Computed values

According to ωB97X-D3(BJ), the transition state of the gas-phase reaction Ru(C2H5)Cp(CO)2 + Si(NH2)4 → Ru(C2H5)(NH2)(CO)2 + Si(NH2)3(cyclo[CHCHCHCHCH]) (singlet path, step 1 of 2; second reactant: a molecular model of an amino group; surface modeled: silicon nitride) (remark: another of the model's groups binds in the highest saddle, which may lie too low) has a scissile Ru–C bond distance of 2.44 angstrom, a Mayer bond order of the reaction's scissile Ru–C bond of 0.61, a scissile Si–N bond distance of 1.90 angstrom, a Mayer bond order of the reaction's scissile Si–N bond of 0.84, a distance between the Ru and N atoms that become bonded in the reaction of 2.11 angstrom and a Mayer bond order (MBO) of the Ru–N bond created during the reaction of 0.50.
At the ωB97X-D3(BJ) level, the transition state of the gas-phase insertion Ru(CH3)Cp(CO)2 + SiF2 → Ru(SiF2CH3)Cp(CO)2 (step 1 of the 2-step singlet mechanism) shows a scissile Ru–C bond distance of 2.19 angstrom, a Mayer bond order of the reaction's scissile Ru–C bond of 0.82, a distance between the Ru and Si atoms that become bonded in the reaction of 2.56 angstrom, a Mayer bond order (MBO) of the Ru–Si bond created during the reaction of 0.62, a distance between the Si and C atoms that become bonded in the reaction of 2.59 angstrom and a Mayer bond order (MBO) of the Si–C bond created during the reaction of 0.19.